Computed values

r²SCAN run on potassium lithium copper fluoride K₄LiCu₃F₁₂ (space group Im3̄m) finished: magnetic moment = 0.00 μB/atom
r²SCAN run on tantalum vanadium selenide TaVSe₃ (space group C2/m) finished: mean field temperature = 796 K, Curie Weiss temperature = -531 K
HSE06 run on Ba3Mg2Sb4 (space group C2/m) finished: calculated band gap = 0.00 eV
r²SCAN run on Cs2Cd3ScF12 (space group R-3m) finished: mean Bader basin volume (Cs) = 42.0 Å³, mean Bader basin volume (Cd) = 13.7 Å³, mean Bader basin volume (Sc) = 8.0 Å³, mean Bader basin volume (F) = 16.9 Å³
r2SCAN shifted to the HSE06 gap + SOC run on potassium thallium bromide K₃Tl₅Br₈ (space group R3̄m) finished: refractive index at long wavelengths = 2.00, electronic permittivity = 4.01, refractive index at 589 nm = 2.10, birefringence at long wavelengths = 0.007, birefringence at 589 nm = 0.009, onset of direct absorption at 1 per μm = 2.81 eV
r²SCAN run on scandium gallium telluride Sc₃GaTe₂ (space group C2/m) finished: reflectance (450 nm) = 38 %, reflectance (550 nm) = 38 %, reflectance (633 nm) = 38 %, reflectance (650 nm) = 38 %
r²SCAN run on hafnium nickel carbide Hf₂NiC (space group Cmcm) finished: resistivity times mean free path along worst axis = 45.3 ×10⁻¹⁶ Ω m²
HSE06 run on Sn2VF6 (space group C2/m) finished: calculated band gap = 2.27 eV
r²SCAN run on TlSn2SbO8 (space group Cmmm) finished: field gradient Vzz (Tl) = 23.9 ×10²¹ V/m², field gradient's asymmetry (Tl) = 0.49, field gradient Vzz (Sn) = 6.97 ×10²¹ V/m², field gradient's asymmetry (Sn) = 0.48, field gradient Vzz (Sb) = 7.69 ×10²¹ V/m², field gradient's asymmetry (Sb) = 0.08
r²SCAN run on titanium tungsten carbide Ti₃WC₄ (space group R3̄m) finished: colour CIELAB (L*) = 69, colour CIELAB (a*) = 2, colour CIELAB (b*) = -5, colour CIELAB (C*) = 6
r²SCAN run on neptunium technetium iridium phosphide Np₂TcIr₃P₄ (space group P4̄m2) finished: states at the Fermi level = 0.35 per eV per atom
r²SCAN run on Cs₂RbAsO₄ (space group Imm2) finished: distance to the next valence band = 0.00 eV
r2SCAN+rVV10 run on ThOBr (space group R3̄m) finished: electron mass (in the ab plane) = 3.4 m_e, electron mass (along c) = 1.8 m_e
r2SCAN+rVV10 run on AgSbSe₃ (space group C2/m) (remark: metallic, and in good metals electrons carry most of the heat) finished: bulk over shear modulus = 3.84, longitudinal sound speed = 2.93 km/s, transverse sound speed = 1.29 km/s, mean sound speed = 1.45 km/s, Debye temperature = 145 K, minimum lattice thermal conductivity = 0.34 W/(m K)
r²SCAN run on intermetallic Y₄CoBi (space group P2₁/c) finished: volume = 27.2 Å³/atom
HSE06 run on AgCrZrS4 (space group P2/m) finished: calculated band gap = 1.36 eV
r²SCAN run on yttrium indium nitride Y₉In₃N₂ (space group P3̄m1) finished: elastic constant (C11) = 137 GPa, elastic constant (C12) = 41.2 GPa, elastic constant (C13) = 36.6 GPa, elastic constant (C33) = 140 GPa, elastic constant (C44) = 37.2 GPa, elastic constant (C14) = -6.1 GPa
r2SCAN+U run on LiIn2NpCl6 (space group C2/m) finished: magnetisation = 0.17 T
r2SCAN+rVV10 run on Ba₃P₂Se₈ (space group P2₁/c) finished: formation energy = -1.31 eV/atom
r2SCAN+U run on barium iron oxide Ba₃FeO₄ (space group R3̄c) finished: Curie Weiss temperature = -0.33 K
r²SCAN run on intermetallic MgTiCo₂ (space group Fm3̄m) finished: log moment slope with log volume = 2.68, hydrostatic bulk modulus = 115 GPa
r²SCAN run on orthorhombic BaCO₃ (space group Pnma) finished: shear modulus = 23.4 GPa, Young's modulus = 61.3 GPa, Poisson ratio = 0.31, density = 4.29 g/cm³, hydrostatic bulk modulus = 49.8 GPa, universal anisotropy index = 0.67 [expt.: density 4.3 g/cm³ (synthetic), bulk modulus 50 GPa (witherite, isothermal, pressure derivative assumed 4, DAC compression)]
r²SCAN run on intermetallic YIrGa₂ (space group Cmcm) finished: wavelength (dip in reflectance) = 690 nm, reflectance (dip in reflectance) = 49 %
r²SCAN run on intermetallic VNi₂ (space group Cmcm) finished: shear modulus = 90.1 GPa, Young's modulus = 238 GPa, Poisson ratio = 0.32, density = 8.29 g/cm³, hydrostatic bulk modulus = 223 GPa, universal anisotropy index = 1.2